When monoclinic Ag10 Al1 Cd1 in C2/m, No. 12 is calculated with r2SCAN, the shortest Cd–neighbor distance in the first coordination shell is 2.915 angstrom and the d_max from Cd to its first coordination shell is 2.967 angstrom.